Computed values

pristine Mo(110), surface Mo atom (bonded to 10 Mo, and to Cl of the adsorbate; level with the adsorbate-free surface's top heavy atom; one of 7 alike) beside reacted Si(nPr)Cl3 (split into C3H7Si (on Mo) and 3 × Cl (on Mo)), surface concentration Γ = 0.89 nm⁻² / PBEsol ΔSCF on r²SCAN+rVV10 geometries (remark: its lab check passed, but had no case like this; other products may be lower) / EB(Mo 3d5/2) (EF = 0, calibrated to one experimental line): 227.72 eV / Mo 3d5/2 BE shift from the substrate signal: -0.17 eV
single Cu adatom on a freestanding 1T-PtSe2 monolayer / dielectric-dependent range-separated hybrid r²SCAN / stable charge state, max.: 1 e / lowest stable charge state: -1 e
H2_ads → 2 H_ads on Ru(0001) (preadsorbed acac, 1.9 nm⁻²), 1.59 nm² cell, acac: acetylacetonate / RPBE//rev-vdW-DF2 (remark: not checked against measurements; an adsorbed state may be short-lived) / reaction energy with each species adsorbed separately: -0.53 eV
a-Al2O3 on a-Si3N4, model's only Al atom bonded to three N and two O in the amorphous Al2O3 in a stack / PBEsol on HSE06 geometries (remark: atoms' shifts narrowly missed their lab check; one small model of the interface; the frozen core made Al's shifts 12% off in test molecules) / Al 2p binding energy shift without final-state screening, with zero at the mean line inside the amorphous Al2O3 film: -0.25 eV
InGaZnO4 in the amorphous phase, O atom (bonded to 1 Ga and 2 Zn; to 1 In, 1 Ga and 2 Zn without the defect; 2.53 Å from the defect) at interstitial H (charge +1; as a hydroxyl; nearest metals Ga at 2.4 Å, Zn at 2.5 Å, In at 2.7 Å, Ga at 2.8 Å and In at 3.1 Å) / DFT (r2SCAN) (remark: not checked against measurements; a learned potential made the glass; without the cell's charged background, about 0.2 eV higher per unit of positive charge; with the core hole its sign may differ) / O 1s BE shift (initial state only) vs. mean O BE of the defect-free film: 0.48 eV / initial-state ΔBE(O 1s) vs. the same atom without the defect: -0.01 eV
4-layer stack of InSe in AbbA BaaB AccA CaaC stacking, stacking listed bottom to top, anions in uppercase / DFT (LDA) (remark: not checked against measurements) / VBM relative to the vacuum level above: -5.573 eV / E_CBM − E_vac (top side): -4.875 eV
freestanding (110)-oriented monoclinic ZrO2 (P21/c) thin film with a thickness of 8 cation layers, adsorbate-free / HSE06 on r²SCAN+rVV10 geometries (remark: this method missed its lab check; the k-mesh can miss a band edge) / E_vac − E_VBM(bulk) averaged over both surfaces: 6.74 eV
GaI2⁻ formation by electron attachment to gas-phase GaClI2 with loss of a neutral chlorine atom / ωB97M-V//ωB97X-D3(BJ) (remark: not checked against measurements) / thermodynamic threshold energy at 0 K: 0.75 eV
gas-phase dissociative electron attachment e⁻ + SnMe2(SiH3) → SnMe(SiH3) + CH3⁻ / B2GP-PLYP-D3(BJ)//ωB97X-D3(BJ) (remark: not checked against measurements) / thermodynamic threshold energy at 0 K: 1.78 eV
perovskite modification of BaZrO3, space group I4/mcm, zero stress / r²SCAN+rVV10 (remark: not checked against measurements; its symmetry isn't settled) / effective number of neighbours coordinating zirconium: 6 / maximum atomic displacement of Zr relative to its ideal position: 0.00 angstrom / maximum atomic displacement of O relative to its ideal position: 0.10 angstrom
gaseous TeCl⁺, triplet, cation of: tellurium monochloride / ωB97M-V//ωB97X-D3(BJ) (remark: the singlet is spin-contaminated, so the true gap is probably about twice this) / electronic energy difference (singlet minus triplet): 0.29 eV
α-AlF3(01-12) carrying one AlF3 adspecies, ligand transfer F* + Sn(acac)2 → acac* + SnF(acac), which hands acac to the added Al atom (originally bonded to 5 F), 1.92 nm² surface cell / r²SCAN+rVV10 (remark: not checked against measurements) / binding energy of the reactant on the surface before reaction (negative if bound): -0.70 eV / reaction energy with products still adsorbed, relative to the separated reactants: -2.10 eV / energy change of reaction at infinite separation of reactants and products, using the lowest-energy form of the surface found: -1.03 eV
non-polar orthorhombic (Pbcn) HfO2 with Zr on 25% of the cation sites, with the dopants filling adjacent cation planes in turn, normal to the polar phase's b axis, variable-cell relaxation to zero stress, Hf24Zr8O64 supercell / HSE06 on r²SCAN+rVV10 geometries / calculated bandgap (counting any defect levels): 6.39 eV
amorphous In-Ga-Zn oxide (In:Ga:Zn = 2:1:2), O atom (neighbours In at 2.13 Å (which has 5 O), In at 2.20 Å (6 O), In at 2.22 Å (5 O), In at 2.52 Å (6 O); 2.34 Å from the defect) at an O vacancy (charge +2; the missing O was bonded to 3 In and 1 Zn; nearest metals In at 2.1 Å, Zn at 2.1 Å, In at 2.3 Å, In at 2.7 Å and In at 3.3 Å), 1 eV broadening, energy scale calibrated to ZnO's measured peak / r²SCAN with a full core hole (remark: such values missed their lab check; a learned potential made the glass) / rising-edge energy at 0.25 Mb in the O K-edge absorption spectrum: 530.96 eV / O K-edge absorption centroid position in the 528–548 eV window: 538.20 eV / O K-edge XAS peak position (1st of 4 peaks): 532.7 eV / E_peak (O K-edge XAS, 2nd of 4 peaks): 535.5 eV / O K-edge XAS peak energy E_peak (3rd of 4): 538.4 eV / E_peak (O K-edge XAS, peak 4 of 4): 543.0 eV
surface step NH3* + O* → NH2* + OH* on the (111) face of copper / harmonic transition-state theory on RPBE//rev-vdW-DF2 / log10 of the site-normalized backward rate constant in s⁻¹ at unit coverages, 300 °C: 10.4
interstitial N2 molecule in 1:4:1 amorphous In-Ga-Zn oxide (ratio In:Ga:Zn), at a void-edge site hosting molecular N2 at q = 0, neither N coordinated to a metal, EF = EC, N2 gas reference / hybrid DFT (HSE06) (remark: a learned potential made the glass; not checked against measurements; without dispersion; one site in one model) / formation energy in charge state 0: 1.57 eV